Computed values

* K2SiP2 (Ibam), Cs substituting for K, 1 in 12: HSE06 lattice constant a 6.969 Å, lattice constant b 13.07 Å, lattice constant c 6.121 Å, mean distance from the doped site to its 10 nearest neighbours 3.588 Å, change in volume per atom 2.066 %
* Ti3C2Si MAX phase, substitutional Hf on the Ti site (3-fold site), 1 of 24 replaced: PBEsol density of states within about 0.4 eV of the Fermi level 0.298 states/eV per atom
* tetragonal TiHf2Si2 (P4/mbm), neutral Si-site vacancy, supercell size: 30 atoms, reference: pure elements: r2SCAN defect formation energy 3.7 eV
* orthorhombic RuCo3Eu2Si4 (C222): PBEsol volume 15 Å³/atom
* Cu4CoSnSiS7 (P1): LDA (remark: not the ground state) net moment 0.2 μB/atom
* orthorhombic RbPS3(110) (Immm), 21.4 Å slab: HSE06 mean distance to the nearest neighbour 2.313 Å, distance between the film's outermost nuclei 19.03 Å, shortest distance between two atoms 1.968 Å
* orthorhombic ZnPtSr (Pnma): PBEsol volume 21 Å³/atom
* tetragonal gold(III) phosphate (I-4): MACE-MPA-0 (machine-learned potential) elastic constant C44 25.48 GPa, Poisson's ratio (Hill average) 0.202, longitudinal speed of sound in a polycrystal 4.105 km/s, transverse speed of sound in a polycrystal 2.510 km/s, elastic Debye temperature 346.4 K
* trigonal ordered InP0.75As0.25(11-20) (P3m1), 10.5 Å slab: r2SCAN ionization energy 5.4 eV
* orthorhombic cobalt arsenide sulfide (Pmn21): r2SCAN+rVV10 density of states within about 0.4 eV of the Fermi level 0.084 states/eV per atom
* Cd5S2Te3 (Imm2), (100) surface, 4.4 Å film: GAM (remark: doubtful: it includes the strain energy of another functional's geometry) surface energy 0.2 J/m2
* Zn2SnSiAs4 (I-42m): PBEsol energy of formation -0.1 eV/atom